Simulation summary

Calculations on a neutral vacant Hf site (site 2 of 2) in rhombohedral Hf2Nb2TiC5 (R3m) (40 atoms per supercell, pure elements as reference) with MACE-MPA-0 (machine-learned potential) yield a defect formation enthalpy ΔH_f of 6.52 eV.

With r2SCAN meta-GGA, we obtain for a neutral vacant Te site (site 8 of 8) in trigonal CdZn7Te8 (P3m1) (48 atoms per supercell, pure elements as reference) a defect formation enthalpy ΔH_f of 3.38 eV.

With PET-OMat-S (machine-learned potential), we obtain for a neutral vacant Ir site in orthorhombic Nb8Ir (Fmmm) (36-site supercell, μ_Nb at the Nb-rich limit) a defect formation enthalpy ΔH_f of 2.94 eV.

With r2SCAN meta-GGA, we obtain for a neutral vacant O site (site 2 of 4) in triclinic Na4TiO4 (P-1) (36 atoms per supercell, pure elements as reference) a defect formation enthalpy ΔH_f of 6.05 eV.

With GGA-PBEsol, we obtain for a neutral Ni vacancy (site 2 of 2) in FePdNi6 (P-6m2) (24-atom cell, from the pure elements) a defect formation enthalpy ΔH_f of 1.54 eV.

With r2SCAN+D3(BJ), we obtain for neutral Li at an interstitial site in trigonal Y2H2BrI3 (P3m1) (32 atoms per supercell, pure elements as reference) a defect formation enthalpy ΔH_f of 0.44 eV.

With SevenNet-0 (machine-learned potential), we obtain for a neutral vacant O site (site 2 of 4) in monoclinic BaThP2O8 (C2/c) (48 atoms per supercell, pure elements as reference) a defect formation enthalpy ΔH_f of 5.01 eV.

With SevenNet-l3i5 (machine-learned potential), we obtain for a neutral Hf antisite on the Zr site in monoclinic HfZr2TiO8 (C2/m) (36 atoms per supercell, pure elements as reference) a defect formation enthalpy ΔH_f of -0.74 eV.

With rev-vdW-DF2, we obtain for a neutral vacant As site (next to 3 Mo) in trigonal WMoAs2Br2 (P3m1) (24 atoms per supercell, pure elements as reference) (remark: doubtful) a defect formation enthalpy ΔH_f of 2.61 eV.

With r2SCAN+rVV10, we obtain for a neutral Mg-on-In antisite in SrMg2InGe (I4mm) (25-atom cell, from the pure elements) a defect formation enthalpy ΔH_f of 0.80 eV.

Calculations on a neutral Cu interstitial in Sr4PbO5 (I4) (30-atom cell, from the pure elements) with GGA-PBEsol yield a defect formation enthalpy ΔH_f of 4.00 eV.

With N12, we obtain for neutral N at an interstitial site in monoclinic Ni8Cu3 (C2/m) (33-site supercell, μ_Ni at the Ni-rich limit) (remark: doubtful: it includes the strain energy of another functional's geometry) a defect formation enthalpy ΔH_f of 0.39 eV.

Calculations on a neutral native Al interstitial in orthorhombic InGaAl2P4 (Pmm2) (64 atoms per supercell, pure elements as reference) with GGA-PBEsol (remark: doubtful) yield a defect formation enthalpy ΔH_f of 2.47 eV.

With GGA-PBEsol, we obtain for a neutral native S interstitial in tetragonal InGaS2 (I4/mcm) (32 atoms per supercell, pure elements as reference) a defect formation enthalpy ΔH_f of 1.66 eV.

Calculations on a neutral vacant P site (next to 3 Ag, 1 Cd and 3 La) in trigonal LaAgCdP2 (P3m1) (45 atoms per supercell, pure elements as reference) with PET-OMat-S+D3(BJ) (machine-learned potential) yield a defect formation enthalpy ΔH_f of 2.08 eV.

Calculations on a neutral C vacancy (site 2 of 6) in Cr3WMo2C6 (P3m1) (48-atom cell, from the pure elements) with GGA-PBEsol yield a defect formation enthalpy ΔH_f of 2.17 eV.

With PET-OMAD-S (machine-learned potential), we obtain for a neutral Zr antisite on the Hf site in hexagonal HfZr (P-6m2) (+3% biaxial (0001) strain, 36-atom supercell, Hf-rich conditions) a defect formation enthalpy ΔH_f of -0.05 eV.

Calculations on a neutral vacant Rh site in cubic V6RhCu (Pm-3) (32 atoms per supercell, pure elements as reference) with BLYP (remark: doubtful: it includes the strain energy of another functional's geometry) yield a defect formation enthalpy ΔH_f of 3.29 eV.

With r2SCAN meta-GGA, we obtain for a neutral vacant Hf site (site 1 of 2) in rhombohedral BaHf4S8 (R-3m) (26 atoms per supercell, pure elements as reference) a defect formation enthalpy ΔH_f of 5.05 eV.

With GGA-PBEsol, we obtain for a neutral vacant Se site (next to 3 Ba, 1 Pb and 2 Sr) in monoclinic Ba2SrPbSe4 (P2/m) (32 atoms per supercell, pure elements as reference) a defect formation enthalpy ΔH_f of 4.03 eV.

Calculations on a neutral vacant Pd site in monoclinic PdAu4In (C2/m) (36 atoms per supercell, pure elements as reference) with r2SCAN meta-GGA yield a defect formation enthalpy ΔH_f of 0.82 eV.

With r2SCAN meta-GGA, we obtain for a neutral Mo vacancy in NbMoCo4 (R-3m) (36-atom cell, from the pure elements) (remark: doubtful) a defect formation enthalpy ΔH_f of 2.78 eV.

Calculations on a neutral native Ge interstitial in trigonal SnGeS2Se2 (P3m1) (24 atoms per supercell, pure elements as reference) with PET-OMAD-S+D3(BJ) (machine-learned potential) yield a defect formation enthalpy ΔH_f of -0.02 eV.

With optB86b-vdW, we obtain for a neutral vacant Rh site (5-fold site) in tetragonal Sr2Rh3PdGe4 (P-4m2) (30 atoms per supercell, pure elements as reference) (remark: doubtful: it includes the strain energy of another functional's geometry) a defect formation enthalpy ΔH_f of 1.34 eV.